DFT results

At the GFN1-xTB (tight binding) level, beta-Si3N4 shows a structural energy difference relative to the Fd-3m form of -68.28 meV/atom.

According to r2SCAN meta-GGA, cubic MnO2 (Fm-3m) (remark: doubtful: it includes the strain energy of another functional's geometry) has a structural energy difference relative to the Fd-3m form of 421.2 meV/atom.

According to PBE+D3, hexagonal SnS2 (P63/mmc) has a structural energy difference relative to the Fd-3m form of 280.2 meV/atom.